DFT results

crystal  theory  result
HfO₂(010) [Pbca] with a Bi₂Ir₂O₇(100) overlayer  r2SCAN+rVV10  shortest distance across 2.02 Å; interface dipole -1.49 eV
cubic CdSe(110) with a Co₂Si(001) overlayer  r2SCAN+rVV10  shortest distance across 2.31 Å; interface dipole 0.15 eV
ZnAs(100) with an Y₂C(101̄4) overlayer  r2SCAN+rVV10  shortest distance across 1.96 Å; interface dipole -2.01 eV
CaF₂(111) with a V₃Sn(111) overlayer  r2SCAN+rVV10  shortest distance across 2.04 Å; interface dipole 1.39 eV
Cmc21 SrBi2Ta2O9(100) on P-4m2 Si3Ge(110) [diamond structure (100)]  r2SCAN+rVV10  shortest distance across 1.64 Å; interface dipole 0.61 eV
R-3m MgAl2Se4(0001) on Fd-3m Si(111)  r2SCAN+rVV10  shortest distance across 3.61 Å
SrHfO₃(101) with an Ir(100) overlayer  r2SCAN+rVV10  shortest distance across 2.09 Å; interface dipole 1.65 eV
I4/mmm TiAl3(112) on Pm-3m Sr3BiN(100)  r2SCAN+rVV10  shortest distance across 1.84 Å; interface dipole 2.42 eV
NiSi₃P₄(100) with a HfRu(100) overlayer  r2SCAN+rVV10  shortest distance across 2.23 Å; interface dipole -1.21 eV
MgB₉N(0001) with a NbIr₃(111) overlayer  r2SCAN+rVV10  shortest distance across 2.23 Å; interface dipole 0.97 eV
TiO₂(101) [P4₂/mnm] with an IrO₂(101) overlayer  r2SCAN+rVV10  shortest distance across 1.97 Å; interface dipole -0.31 eV
SrAl₄O₇(100) with a ScAl₃(100) overlayer  r2SCAN+rVV10  shortest distance across 1.85 Å; interface dipole 2.15 eV
Pm-3m TaIr3(111) on R3m MoS2(0001)  r2SCAN+rVV10  shortest distance across 2.34 Å; interface dipole 0.62 eV
InGaSb₂(001) [zincblende (100)] with a tetragonal BaTiO₃(100) overlayer  r2SCAN+rVV10  shortest distance across 1.97 Å
Fm-3m HfC(100) on I4/mmm Rb2HgO2(001)  r2SCAN+rVV10  shortest distance across 3.47 Å; interface dipole 1.33 eV
ScCl₃(0001) with a TaTe₂(201̄) overlayer  r2SCAN+rVV10  shortest distance across 3.81 Å; interface dipole 0.10 eV
R32 Ni3S2(10-11) on Fd-3m Si(110)  r2SCAN+rVV10  shortest distance across 2.24 Å; interface dipole -0.20 eV
InS(100) with a Pd(110) overlayer  r2SCAN+rVV10  shortest distance across 2.24 Å; interface dipole -0.82 eV
InGaP₂(100) [zincblende (110)] with a ScAl₃(110) overlayer  r2SCAN+rVV10  shortest distance across 2.67 Å; interface dipole -1.14 eV
NiO(100) with a Pd(100) overlayer  r2SCAN+rVV10  shortest distance across 2.23 Å; interface dipole 0.91 eV
La₂O₂Se(0001) with a Ta₂N(112̄1̄) overlayer  r2SCAN+rVV10  shortest distance across 2.01 Å; interface dipole 2.20 eV
BaCeO₃(010) with a TiC(100) overlayer  r2SCAN+rVV10  shortest distance across 2.02 Å; interface dipole 2.35 eV
NdB₃O₆(101̄) with a TmMg(100) overlayer  r2SCAN+rVV10  shortest distance across 2.21 Å; interface dipole 0.63 eV
BaWO₄(001) with a LaPb₃(100) overlayer  r2SCAN+rVV10  shortest distance across 2.56 Å; interface dipole 0.74 eV